Computed values

r2SCAN+U gives LiNpF₆ [C2/m] a mean Bader charge on lithium atoms of 0.93 e, a mean Bader charge on neptunium atoms of 3.07 e and a mean Bader charge on fluorine atoms of -0.67 e.
r2SCAN+rVV10 gives NaBa4Bi3O [I4/mcm] a mean Bader charge on sodium atoms of 0.80 e, a mean Bader charge on barium atoms of 1.30 e, a mean Bader charge on bismuth atoms of -1.51 e and a mean Bader charge on oxygen atoms of -1.45 e.
r2SCAN predicts that Ni₅CuAl₆ [Cmmm] has a mean Bader charge on nickel atoms of -1.91 e, a mean Bader charge on copper atoms of -1.43 e and a mean Bader charge on aluminum atoms of 1.83 e.
r2SCAN gives YSc₂Ga₆ [P6/mmm] a mean Bader charge on yttrium atoms of 1.50 e, a mean Bader charge on scandium atoms of 1.46 e and a mean Bader charge on gallium atoms of -0.74 e.
r2SCAN predicts that Ba₂BiO₄ [I4/mmm] has a mean Bader charge on barium atoms of 1.56 e, a mean Bader charge on bismuth atoms of 2.18 e and a mean Bader charge on oxygen atoms of -1.32 e.
r2SCAN gives orthorhombic lead pyroantimonate [Ima2] a mean Bader charge on lead atoms of 1.45 e, a mean Bader charge on antimony atoms of 3.08 e and a mean Bader charge on oxygen atoms of -1.29 e.
r2SCAN predicts that CaTiTeO₆ [P3̄1c] has a mean Bader charge on calcium atoms of 1.69 e, a mean Bader charge on titanium atoms of 2.36 e, a mean Bader charge on tellurium atoms of 3.45 e and a mean Bader charge on oxygen atoms of -1.25 e.
r2SCAN gives barium carbonate [R3m] a mean Bader charge on barium atoms of 1.68 e, a mean Bader charge on carbon atoms of 2.33 e and a mean Bader charge on oxygen atoms of -1.34 e.